Computed values

* Sc3TiSn2N2 [P3m1, no. 156]: WC calculated bandgap energy 0.0 eV
* CoB [Cmcm], +2.25% shear strain between [010] and [100]: DFT-r2SCAN lowest optical phonon frequency at Γ (imaginary shown as negative) 193.0 cm-1
* CaZn3Al [I4mm, no. 107]: optPBE-vdW D(E) averaged from about 0.2 eV below to about 0.2 eV above EF 0.444 states/eV per atom
* LaPdSi [P-6m2], +2.4% uniaxial strain along [1-100]: HISS+SOC mean atomic volume 23 Å3/atom
* trigonal BaSi2, -1.5% biaxial strain in the (10-10) plane: DFT-r2SCAN lowest optical phonon frequency at Γ (imaginary shown as negative) 142.2 cm-1
* HfTi2GeO8 [Pmmm]: CAM-B3LYP calculated bandgap energy 6.1 eV
* CsRbLu2O4 [P-6m2, no. 187]: MACE-MPA-0 (machine-learned potential) shear modulus (VRH average) 50.31 GPa, Hill-averaged Young's modulus 126.2 GPa, elastic modulus C11 186.7 GPa, elastic modulus C12 55.66 GPa, elastic modulus C13 32.78 GPa, elastic modulus C33 160.7 GPa
* InS [Pnnm], -0.8% biaxial strain in the (001) plane: PET-MAD-S 1.6+D3(BJ) (machine-learned potential) total energy per atom referenced to zero strain 0.993 meV/atom, average in-plane normal stress (+ tensile, − compressive) -0.849 GPa
* TiNi6Si4 [P-6m2]: PET-OMat-S (machine-learned potential) ΔEf -0.6 eV/atom
* CaRh2O6 [P-31m, no. 162]: DFT-PBEsol lattice parameter a 5.160 Å, length of lattice vector c 4.822 Å, ρ 5.106 g/cm^3, ⟨dNN⟩ 1.981 Å
* FeIn [P6/mmm, no. 191]: SCAN+rVV10 magnetic moment 1.2 μB per atom
* Mn4Co3Ni [P4/mmm, no. 123]: DFT-r2SCAN (remark: without LO-TO splitting) maximum zone-center phonon frequency (no LO-TO splitting) 316 cm-1
* Si5C2Ge3 [R3m], at 4 GPa: optPBE-vdW calculated bandgap energy 0.0 eV
* NbAu6Ga [P4/mmm]: DFT-PBEsol D(E) averaged from about 0.2 eV below to about 0.2 eV above EF 0.753 states/eV per atom, shear modulus (VRH average) 11.74 GPa, Hill-averaged Young's modulus 34.39 GPa, elastic modulus C11 173.8 GPa, elastic modulus C12 152.7 GPa, elastic modulus C13 161.3 GPa
* YSc2InN4 [P4mm]: DFT-r2SCAN lattice parameter a 3.294 Å, length of lattice vector c 9.329 Å, ρ 5.735 g/cm^3, ⟨dNN⟩ 2.244 Å, shortest bond length from In to its first coordination sphere 2.290 Å, largest In–ligand distance in the first coordination shell 2.571 Å
* RbRhTe2 [R-3m, no. 166], on the lattice of KRhTe2: PET-MAD-S 1.6 (machine-learned potential) lowest optical phonon frequency at Γ (imaginary shown as negative) 73.79 cm-1
* Nb6Cr [C2/m, no. 12], +0.5% uniaxial strain along [100]: HSE12s mean atomic volume 17 Å3/atom
* HfZrTaN3 [C2/c, no. 15]: DFT-PBEsol ΔEf -1.6 eV/atom
* Mg5Pt3 [Cmmm, no. 65]: DFT-PBEsol (remark: without LO-TO splitting) maximum zone-center phonon frequency (no LO-TO splitting) 381 cm-1
* Cu7Ga [Fm-3m, no. 225], on the lattice of Cu7Si: HSE12s calculated bandgap energy 0.0 eV
* V2C [R-3m], on the lattice of Mo2C: GAM lowest optical phonon frequency at Γ (imaginary shown as negative) 197.4 cm-1
* TaMnIrAl [F-43m], +1.5% uniaxial strain along [111]: DFT-HSE06 (remark: without LO-TO splitting) maximum zone-center phonon frequency (no LO-TO splitting) 323 cm-1
* Ti3Ta3C2N4 [P3m1, no. 156]: MACE-MPA-0 (machine-learned potential) (remark: without LO-TO splitting) maximum zone-center phonon frequency (no LO-TO splitting) 607 cm-1
* V2In [I4/mmm, no. 139], -3% biaxial strain in the (001) plane, other dimensions held: DFT-PBEsol (remark: without LO-TO splitting) maximum zone-center phonon frequency (no LO-TO splitting) 313 cm-1